Computed values

Q: What does PBE+D3(BJ) give for Al₄TeSe₂S (P3m1) (under +2.25% shear between [11̄00] and [112̄0])?
A: The electron effective mass is 0.44 m₀.

Q: What does SCAN give for ZrTi₃O₈ (P2) (uniaxial strain ε = +0.8% along [001]) (remark: doubtful)?
A: The electron effective mass is 4.62 m₀.

Task: estimate the DFT-LDA result for In2GaAlO6 (R3).
Answer: electron effective mass 0.23 m₀

Q: What does PBEsol+U give for TiO₂ (Pnma) (under +2.25% shear between [100] and [010]) (remark: doubtful: the result may have an error that comes from the set-up or the analysis)?
A: The electron effective mass is 2.68 m₀.
In the lab, unstrained TiO2 (anatase, I41/amd) shows an electron mass of 1 m_e (smallest effective mass, slightly oxygen-deficient).

Task: estimate the rev-vdW-DF2 result for CdZnTe₂ (P3m1) (uniaxial strain ε = -2% along [112̄0]).
Answer: electron effective mass 0.05 m₀

Q: What does vdW-DF-cx give for LiVO₃ (R3̄) (remark: doubtful)?
A: The electron effective mass is 2.29 m₀.

Q: What does DFT-LDA give for AlPb2NbO6 (Pmm2) (on the lattice of ScPb2NbO6) (remark: doubtful)?
A: The electron effective mass is 1.28 m₀.

Q: What does GGA-PBEsol give for Ta₂O₅ (Cmmm) (biaxially strained by -0.8% in the (001) plane) (remark: doubtful)?
A: The electron effective mass is 0.37 m₀.

Q: What does GGA-PBE give for Sc8AlInN10 (R-3m)?
A: The electron effective mass is 0.32 m₀.

Q: What does r²SCAN give for Al3As2Sb (P3m1)?
A: The electron effective mass is 0.33 m₀.

Q: What does GGA-PBEsol give for alpha-quartz SiO₂ (uniaxial strain ε = +3% along [0001])?
A: The electron effective mass is 3.25 m₀.
In experiments on SiO2 (amorphous), the electron mass is 0.5 m_e (film, tunnelling effective mass, thermally grown thin oxide, Fowler-Nordheim tunnelling).

Q: What does DFT-LDA give for Ge₂Y₂O₅ (P3̄m1)?
A: The electron effective mass is 0.40 m₀.